zinc(II) oxide (ZnO) [Pbca, #61]
functional: r2SCAN + spin-orbit coupling
SOC-induced valence-band spin splitting: 0.00 meV
k-linear spin-splitting coefficient of the valence band: 0.00 eV Å
SOC-induced conduction-band spin splitting: 0.00 meV
spin-splitting strength α in the conduction band: 0.00 eV Å

Ce(HPO3)2 [P-3m1, trigonal]
functional: r2SCAN + spin-orbit coupling
SOC-induced valence-band spin splitting: 0.00 meV
k-linear spin-splitting coefficient of the valence band: 0.00 eV Å
SOC-induced conduction-band spin splitting: 0.00 meV
spin-splitting strength α in the conduction band: 0.00 eV Å

Cd<sub>3</sub>RbBr<sub>7</sub> [C2/m, #12]
functional: r2SCAN + spin-orbit coupling
SOC-induced valence-band spin splitting: 0.00 meV
k-linear spin-splitting coefficient of the valence band: 0.00 eV Å
SOC-induced conduction-band spin splitting: 0.00 meV
spin-splitting strength α in the conduction band: 0.00 eV Å

Ti<sub>2</sub>La<sub>2</sub>SiO<sub>9</sub> [C2/m, #12]
functional: r2SCAN + spin-orbit coupling
SOC-induced valence-band spin splitting: 0.00 meV
k-linear spin-splitting coefficient of the valence band: 0.00 eV Å
SOC-induced conduction-band spin splitting: 0.00 meV
spin-splitting strength α in the conduction band: 0.00 eV Å

Ca<sub>2</sub>SF<sub>2</sub> [P-3m1, #164]
functional: r2SCAN + spin-orbit coupling
SOC-induced valence-band spin splitting: 0.00 meV
k-linear spin-splitting coefficient of the valence band: 0.00 eV Å
SOC-induced conduction-band spin splitting: 0.00 meV
spin-splitting strength α in the conduction band: 0.00 eV Å

CdCu<sub>2</sub>GeTeSe<sub>3</sub> [Cm, #8]
functional: r2SCAN + spin-orbit coupling
SOC-induced valence-band spin splitting: 17 meV
k-linear spin-splitting coefficient of the valence band: 1.5 eV Å
SOC-induced conduction-band spin splitting: 11 meV
spin-splitting strength α in the conduction band: 1.4 eV Å

C15H14N2O2S [P-1]
functional: r2SCAN + spin-orbit coupling
SOC-induced valence-band spin splitting: 0.00 meV
k-linear spin-splitting coefficient of the valence band: 0.00 eV Å
SOC-induced conduction-band spin splitting: 0.00 meV
spin-splitting strength α in the conduction band: 0.00 eV Å

C<sub>17</sub>H<sub>13</sub>NO<sub>2</sub> [P2<sub>1</sub>, #4]
functional: r2SCAN + spin-orbit coupling
SOC-induced valence-band spin splitting: 0.00 meV
SOC-induced conduction-band spin splitting: 0.00 meV

lecontite (NH<sub>4</sub>NaSO<sub>4</sub>·2H<sub>2</sub>O)
functional: r2SCAN + spin-orbit coupling
SOC-induced valence-band spin splitting: 2 meV
SOC-induced conduction-band spin splitting: 0.00 meV

Ba3(BO3)P [P63/mmc]
functional: r2SCAN + spin-orbit coupling
SOC-induced valence-band spin splitting: 0.00 meV
k-linear spin-splitting coefficient of the valence band: 0.00 eV Å
SOC-induced conduction-band spin splitting: 0.00 meV
spin-splitting strength α in the conduction band: 0.00 eV Å

CdCs<sub>2</sub>F<sub>4</sub> [I4/mmm, #139]
functional: r2SCAN + spin-orbit coupling
SOC-induced valence-band spin splitting: 0.00 meV
k-linear spin-splitting coefficient of the valence band: 0.00 eV Å
SOC-induced conduction-band spin splitting: 0.00 meV
spin-splitting strength α in the conduction band: 0.00 eV Å

ThMgRb<sub>2</sub>Se<sub>4</sub> [P2/m, #10]
functional: r2SCAN + spin-orbit coupling
SOC-induced valence-band spin splitting: 0.00 meV
k-linear spin-splitting coefficient of the valence band: 0.00 eV Å
SOC-induced conduction-band spin splitting: 0.00 meV
spin-splitting strength α in the conduction band: 0.00 eV Å

NaRbCsBP<sub>2</sub> [C2/m, #12]
functional: r2SCAN + spin-orbit coupling
SOC-induced valence-band spin splitting: 0.00 meV
k-linear spin-splitting coefficient of the valence band: 0.00 eV Å
SOC-induced conduction-band spin splitting: 0.00 meV
spin-splitting strength α in the conduction band: 0.00 eV Å

SrLiSbS<sub>3</sub> [P2<sub>1</sub>/c, #14]
functional: r2SCAN + spin-orbit coupling
SOC-induced valence-band spin splitting: 0.00 meV
k-linear spin-splitting coefficient of the valence band: 0.00 eV Å
SOC-induced conduction-band spin splitting: 0.00 meV
spin-splitting strength α in the conduction band: 0.00 eV Å

NaSnICl2 [P21/m]
functional: r2SCAN + spin-orbit coupling
SOC-induced valence-band spin splitting: 0.00 meV
k-linear spin-splitting coefficient of the valence band: 0.00 eV Å
SOC-induced conduction-band spin splitting: 0.00 meV
spin-splitting strength α in the conduction band: 0.00 eV Å

Zr3Ni3Bi4 [I-43d]
functional: r2SCAN + spin-orbit coupling
SOC-induced valence-band spin splitting: 12 meV
SOC-induced conduction-band spin splitting: 6 meV

BaY4Si3O13 [P63]
functional: r2SCAN + spin-orbit coupling
SOC-induced valence-band spin splitting: 0.00 meV
SOC-induced conduction-band spin splitting: 0.00 meV

CeMgPa2O8 [I-4m2, tetragonal]
functional: r2SCAN + spin-orbit coupling
SOC-induced valence-band spin splitting: 0.00 meV
SOC-induced conduction-band spin splitting: 0.00 meV

C<sub>5</sub>H<sub>11</sub>N<sub>2</sub>O<sub>5</sub>P [P-1, #2]
functional: r2SCAN + spin-orbit coupling
SOC-induced valence-band spin splitting: 0.00 meV
k-linear spin-splitting coefficient of the valence band: 0.00 eV Å
SOC-induced conduction-band spin splitting: 0.00 meV
spin-splitting strength α in the conduction band: 0.00 eV Å

Tl<sub>2</sub>CaSe<sub>2</sub>O<sub>6</sub> [C2/m, #12]
functional: r2SCAN + spin-orbit coupling
SOC-induced valence-band spin splitting: 0.00 meV
k-linear spin-splitting coefficient of the valence band: 0.00 eV Å
SOC-induced conduction-band spin splitting: 0.00 meV
spin-splitting strength α in the conduction band: 0.00 eV Å

Mg<sub>3</sub>PbLi<sub>2</sub>O<sub>6</sub> [C2/m, #12]
functional: r2SCAN + spin-orbit coupling
SOC-induced valence-band spin splitting: 0.00 meV
k-linear spin-splitting coefficient of the valence band: 0.00 eV Å
SOC-induced conduction-band spin splitting: 0.00 meV
spin-splitting strength α in the conduction band: 0.00 eV Å

AuRb<sub>4</sub>HCl<sub>2</sub> [P2/m, #10]
functional: r2SCAN + spin-orbit coupling
SOC-induced valence-band spin splitting: 0.00 meV
k-linear spin-splitting coefficient of the valence band: 0.00 eV Å
SOC-induced conduction-band spin splitting: 0.00 meV
spin-splitting strength α in the conduction band: 0.00 eV Å

BGGS (BaGa<sub>2</sub>GeS<sub>6</sub>) [C2/c, #15]
functional: r2SCAN + spin-orbit coupling
SOC-induced valence-band spin splitting: 0.00 meV
k-linear spin-splitting coefficient of the valence band: 0.00 eV Å
SOC-induced conduction-band spin splitting: 0.00 meV
spin-splitting strength α in the conduction band: 0.00 eV Å

ordered Mg<sub>0.5</sub>Cd<sub>0.5</sub>Te [Pmc2<sub>1</sub>, #26]
functional: r2SCAN + spin-orbit coupling
SOC-induced valence-band spin splitting: 0.00 meV
SOC-induced conduction-band spin splitting: 0.00 meV
spin-splitting strength α in the conduction band: 0.15 eV Å